First-principles data

Si: the Si(001) surface with 1 Hf, 1 N and 1 H added, and 1 Si removed, structure c7acbb; PBEsol; E_rel (start = 0): -0.79 eV